| compound | space group | case | theory | result |
|---|---|---|---|---|
| W2MoCrN4 | P-6m2, #187 | - | DFT-PBEsol | density of states within about 0.4 eV of the Fermi level 0.533 states/eV per atom |
| Pd5Au2Ag | Pbam, #55 | Cd dopant on an Ag site (Cd_Ag), 1 in every 4 substituted | DFT-PBEsol | density of states within about 0.4 eV of the Fermi level 1.060 states/eV per atom |
| PtTa2S6 | C2/m | Sb substituting for S (site 2 of 3), 1 in 18 | HSE06+D3(BJ) | density of states within about 0.4 eV of the Fermi level 0.125 states/eV per atom |
| NbCrC2 | P4/mmm, #123 | - | BEEF-vdW | density of states within about 0.4 eV of the Fermi level 0.534 states/eV per atom; spin polarisation near the Fermi level 41.18 %; largest spin moment on one atom 2.173 μB |
| TaW3MoN5 | P3m1, #156 | neutral W-on-Mo antisite defect (W_Mo), 40-site supercell | DFT-PBEsol | density of states within about 0.4 eV of the Fermi level 0.443 states/eV per atom |
| Zr4Bi2Sb | I-42d | Cd substituting for Sb, 1 in 4 | DFT-PBEsol | density of states within about 0.4 eV of the Fermi level 0.734 states/eV per atom |
| Pd3Nb6S17Br | Cm, #8 | - | HSE06+D3(BJ) | density of states within about 0.4 eV of the Fermi level 0.123 states/eV per atom |
| Au8Ge | I4/mmm, #139 | neutral Ge-on-Au antisite defect (Ge_Au) (next to 11 Au and 1 Ge), 27-site supercell | HISS | density of states within about 0.4 eV of the Fermi level 0.264 states/eV per atom |